Q: What does r2SCAN molecular dynamics give for the recoil ejection of F from the surface of (100)-oriented Si (2×1 reconstruction, starting termination of one H per dimer atom, subsequent HF uptake of 2.5 nm⁻²) (outermost F atom with 1 F-Si bond to the surface, recoil along the outward surface normal, 1.18 nm² cell, 0 K) (remark: this method missed its lab check on differences between elements' cohesive energies; may be off, as the trajectory didn't conserve energy well)?
A: The recoil threshold Eth, F removed as F3Si is 4.98 eV.